DFT results

formula  space group  system  theory  remark  result
4H-SiC  -  S dopant on a C site adjacent to a Si monovacancy (SC–VSi), most stable geometry for each charge state  r²SCAN  not checked against measurements  algebraically smallest eigenvalue of Pij, the elastic dipole tensor, in the -1 charge state with EF at the valence-band edge (positive if the crystal expands) 6.5 eV; intermediate principal value of the elastic dipole tensor (positive = expansive) for charge state -1, Fermi level at the VBM 9.6 eV; P1 in the -1 charge state for EF = Ev (elastic dipole principal values ordered P1 ≥ P2 ≥ P3, positive for dilatation of the crystal) 17.8 eV
wurtzite GaN  P63mc, #186  B dopant on a Ga site adjacent to a Mn dopant on a Ga site (BGa–MnGa), most stable geometry for each charge state  HSE06  not checked against measurements  lowest eigenvalue of the elastic dipole tensor in charge state 0 (positive for lattice expansion) -20.0 eV; intermediate principal elastic dipole component, charge 0 (sign convention: positive = expansive) -14.6 eV; elastic dipole tensor, max. principal value (q = 0, > 0 for expansion) -11.5 eV